Y2Si2O7 glass, reaction Si-O + NH3 → Si-NH2 + H-O of one molecule with one Si-O bond, one typical bond, r(Si–O) = 1.64 Å, CN(attacked Si) = 4 O, CN(leaving O) = 1 Si + 2 Y, θ at O = 121°, 128° relative to the bond; r²SCAN on r²SCAN+rVV10 geometries (remark: barely checked against measurements; a learned potential made the glass; other bonds change too; probably about 0.2 eV too low, to judge by coupled cluster on molecules; the search is unsure in glasses with a metal; the highest of 4 saddles; the H passes by way of another atom; includes the molecule's move from another atom, where it may react more easily; a higher saddle may lie on the way); barrier height from the molecule's lowest-energy configuration adjacent to the bond: 2.38 eV
step CH3CH2I* → CH3CHI* + H* on TMM-precovered Ru(0001) (2.9 TMM/nm²), 1.02 nm² cell, tmm: trimethylenemethane; harmonic transition-state theory on RPBE//rev-vdW-DF2 (remark: further bonds break past the saddle); base-10 logarithm of the per-site reverse rate constant in s⁻¹ at 300 °C and unit coverages: 5.5; log10 of the reactive sticking probability at 300 °C, assuming no blocking by the layer: -31.3
Nb2O5 glass, reaction Nb-O + H2 → Nb-H + H-O of one molecule with one Nb-O bond, for one 3.99 Å Nb–O bond chosen for its low-energy transition state, attacked Nb coordinated by 6 O, leaving O by 2 Nb, Nb–O–Nb angles 55° and 167° to that bond; transition-state theory on r²SCAN+rVV10 (remark: not checked against measurements; a learned potential made the glass; other bonds change too; reducing the cations instead may be far more favourable; the attacked bond doesn't fully break; no tunnelling or back reaction); log₁₀ A (pre-exponential factor A in s⁻¹, with zero-point correction, 25 °C): 13.6; log₁₀ A (pre-exponential factor A in s⁻¹, with zero-point correction, 400 °C): 12.9; log₁₀ A (pre-exponential factor A in s⁻¹, with zero-point correction, 900 °C): 12.6
dissociation of adsorbed CH4 into adsorbed CH3 and H on AlCl-precovered Al/Co-terminated CoAl(110) (4.4 AlCl/nm²), in-plane cell area 0.91 nm²; rev-vdW-DF2; length of the breaking C-H bond in the transition state: 1.50 Å; imaginary frequency of the transition state (magnitude, rigid slab): 983 cm-1; Bader charge on the adsorbate in the transition state (net): -0.21 e; ZPE difference between transition state and initial state: -0.12 eV
gaseous TeOBr, name: bromooxotellurium; binary-encounter-Bethe (BEB) theory on G0W0 levels//ωB97X-D3(BJ) (remark: not checked against measurements); electron energy at the peak of the ionisation cross section: 66 eV
monoclinic ZrO2, chlorine-on-oxygen substitution neighboring the fluorine interstitial, charge +1, spin 1/2, on the O site with 3 Zr at a mean 2.09 Å, about C1 symmetry, nucleus: O with 3 Zr at 2.04 to 2.14 Å, 2.57 Å from the atom with the most spin; r²SCAN on HSE06 geometries (remark: this charge is never the stable one); CQ(¹⁷O): -0.72 MHz; Voronoi atomic spin population ρ: 0.025 electrons
zinc-blende BN, nitrogen antisite on the boron site, charge -1, spin 1/2, about Cs symmetry, nucleus: N with 3 B at 1.48 to 1.51 Å, with the most spin; HSE06; l = 1 component of the spin population in the atom's PAW sphere: 0.299 electrons
hydroxylated α-cristobalite SiO2(101) (single silanols, 4.9 OH/nm²), reaction O-GaEt2* + H2O2 → O-GaEt(OOH)* + C2H6 (co-reactant's ligand exchange; following O-H* + GaEt3 → O-GaEt2* + C2H6; the grafted Ga is bonded to one O and one OH of the surface), in-plane supercell area of 1.63 nm²; transition-state theory on rev-vdW-DF2//r²SCAN+rVV10 (remark: r2SCAN+rVV10 missed its lab check on barriers); log_10 k(100 °C) for barrier crossing by the adsorbed reactant (k in s⁻¹): 0.9; log_10 k(200 °C) for barrier crossing by the adsorbed reactant (k in s⁻¹): 3.3; log_10 k(300 °C) for barrier crossing by the adsorbed reactant (k in s⁻¹): 4.9; log_10 k(400 °C) for barrier crossing by the adsorbed reactant (k in s⁻¹): 6.0
clean Si0.5Ge0.5(100)-p(2×2) with buckled dimers, etch step (*Ge)(*GeF)(*Si)SiF → the surface without it + SiF2(g) (SiF2 leaving, with its neighbour's F; once the site has reacted with 1 F2), simulation cell of 1.22 nm²; HSE06-D3(BJ)//r²SCAN+rVV10 (remark: r2SCAN+rVV10 missed its lab check on barriers; for the first to leave a perfect terrace; it's only for a move to another site; one random arrangement of the alloy; the saddle may be that of another motion); ΔE‡: 2.87 eV; reverse barrier from an intermediate: 1.09 eV; maximum energy increase from any state to any later state along the reaction path, counting desorption: 3.39 eV
amorphous In-Ga-Zn oxide (In:Ga:Zn = 2:1:3), O atom (bonded to 1 In, 1 Ga and 1 Zn; 3.21 Å from the defect) at an O vacancy holding one H (charge -1; as H on metal; the missing O was bonded to 1 Ga and 3 Zn; nearest metals Ga at 1.8 Å, Zn at 1.9 Å, Zn at 2.5 Å, Zn at 2.9 Å and Zn at 3.3 Å); r2SCAN (remark: such values missed their lab check; a learned potential made the glass; it may ionize in a larger cell; metals trap two of the electrons, and in HSE06 such forms are almost never as stable as charge +1); ¹⁷O quadrupole coupling constant (C_Q): 5.19 MHz; asymmetry parameter η of the electric field gradient tensor: 0.49
aqueous [WO2(C6H5O)(OH)2]⁻ ion, trigonal bipyramidal, singlet, ligand bound by 1 phenolic O; ligand, in any protonation state: phenolate; B3LYP-D4/C-PCM with no outer waters; internuclear distance between the most positively charged H and the O bonded to it: 0.970 Å; zero point energy EZP: 331.4 kJ mol⁻¹; tungsten coordination number (CN): 5
hydroxylated w-ZnO(0001) with a bridging OH coverage of 5.6 nm⁻², surface O atom (bonded to 2 H and Zn; donating 2 H bonds to O; 0.6 Å above the adsorbate-free surface's top heavy atom) beside intact adsorbed HfCl4, 0.92 nm⁻² coverage; r²SCAN+rVV10 (remark: the slab has an unscreened polarization field; a bond of the surface opens); minimum O–H bond length: 0.99 Å; O-H bond length (max): 1.00 Å; oxygen–zinc bond length: 2.04 Å; shortest H···O distance as hydrogen-bond donor: 1.71 Å
gaseous AlOF, name: fluorooxoaluminium; G0W0@ωB97X-D3(BJ)//ωB97X-D3(BJ); ionisation energy of occupied level 1, counted from the highest, degenerate levels grouped: 10.6 eV
alpha-Al2O3, silver interstitial, charge +1, atom: O with 4 Al at 1.89 to 2.12 Å and 1 Ag at 2.18 Å, 2.2 Å from the defect; r2SCAN (remark: metastable, as the same atoms form a lower defect); ground-state q_Bader(O): -1.60 e; shift in the QTAIM atomic charge of O from its value in the defect-free crystal: 0.07 e
reaction TaH(Cp)* → TaH* + (Cp)* on N-terminated ε-TaN(10-11); rev-vdW-DF2 (remark: this method puts whole depositions too far uphill); reaction energy with each species adsorbed separately: 1.07 eV
aqueous-phase scission of the aluminum–nitrogen bond in Al(OH)2(H2O)-NH2 (a molecular model for AlN) by HBr, reactants plus 3 explicit H2O, preformed etchant complex conc. 1 M, incoming group attaches to the metal first; B3LYP-D4/C-PCM (remark: this method missed its lab check; the metal has fewer neighbors than in many solids, so may react far more easily than its film; the metal may hold too few waters; ωB97M-V's barriers on metals are below measured ones); free energy difference at 25 °C between the two points that fix the ωB97M-V barrier (upper minus lower): 57.0 kJ mol⁻¹
hexagonal La2O3 (P-3m1), zirconium-on-lanthanum substitution neighboring the oxygen self-interstitial, charge +2, spin 1/2, about C1 symmetry, nucleus: O with 1 Zr at 2.10 Å, 1 O at 2.41 Å and 3 La at 2.52 to 2.57 Å, 2.41 Å from the atom with the most spin; HSE06; ¹⁷O A-tensor eigenvalue of smallest magnitude: -1.01 MHz; intermediate-magnitude principal value of the ¹⁷O hyperfine tensor: -1.32 MHz; largest-magnitude principal value of the ¹⁷O hyperfine tensor: -61.6 MHz; core correction A1c to the ¹⁷O Fermi-contact hyperfine coupling: 17.5 MHz
Ga_Hf near the a-HfO2/a-InGa3Zn2O8 interface, 0.5 Å into the amorphous HfO2 from interface 1, at a site bonded to 6 O, Fermi level at the VBM of amorphous InGa3Zn2O8, against α-Ga and hcp Hf; HISS (remark: one site in one model; not converged with the cell's size; a hybrid's energy for a metal is a doubtful reference; not checked against measurements); defect formation energy in charge state 0: 7.45 eV; defect formation energy in charge state -1: 9.22 eV
reaction Ir(C2H4)2Cp(g) + 9/16 N2H4(g) → Ir(s) + 7/8 CpH(g) + 7/4 C2H4(g) + 9/8 HCN(g) + 15/16 H2(g); CCSD(T) with measured sublimation enthalpies; heat of reaction at 298 K (ΔH): 0.93 eV
3C-SiC, hydrogen interstitial neighboring the hydrogen interstitial, 3C polytype, charge 0, Cs symmetry, local vibrational mode: the 2nd highest of 5, mainly a stretch of Si-H; r2SCAN; ν_anh(0→1) of the uncoupled mode: 2203 cm-1; anharmonic first-overtone frequency: 4348 cm-1; ν_anh(0→1) with D replacing H: 1591 cm-1; anharmonic H/D frequency ratio: 1.385; relative frequency shift due to anharmonicity Δν_anh/ν_harm: -2.6 %
dissociation of adsorbed RuH2(PF3)4 into RuH(PF3)4* and H* on Al-terminated RuAl(100) bearing 4.3 C2H5 per nm², in-plane cell area 1.61 nm²; rev-vdW-DF2 (remark: this method missed its lab check on clean surfaces' barriers; an adsorbed state may be short-lived; only a state on top of the layer, and a chemisorbed one may have been missed; the program warned about an electronic state); Ea from the adsorbed reactant: 1.29 eV
an extra Au atom in amorphous Si3N4, charge +3, Fermi level at mid-gap, mean over cells' lowest sites; PBEsol on r²SCAN geometries (remark: not checked against measurements; a learned potential made the glass; charge or spin leaves the guest in some cells; the guest binds to a flaw of the glass in some cells; an electronic state is unsure; this method may prefer other sites); dissolution energy relative to bulk Au: 5.93 eV; incorporation energy relative to an isolated Au atom: 2.20 eV
6-atom Cu cluster on CH3-covered Si(111) with full coverage of one CH3 on each top-layer Si atom, most stable cluster geometry obtained, surface reaction not included; PBEsol (remark: the same calculation in r2SCAN+rVV10 missed its lab check; includes a change of depth between the clusters; rests on an intact structure that is metastable against reacting with the surface); reaction energy for dissociation into adsorbed fragments of 3 and 3 atoms: -2.53 eV
wurtzite GaN (P63mc), ruthenium-on-gallium substitution, charge 0, spin 1/2, about Cs symmetry, nucleus: Ga with 4 N at 1.94 to 1.96 Å, 3.11 Å from the atom with the most spin, mean of 2 alike; HSE06; CQ(⁶⁹Ga): -4.36 MHz; ηQ: 0.28; Voronoi atomic spin population ρ: 0.000 electrons; s-orbital spin population in the atom's PAW sphere: -0.001 electrons; integrated d spin density inside the atomic PAW sphere: 0.001 electrons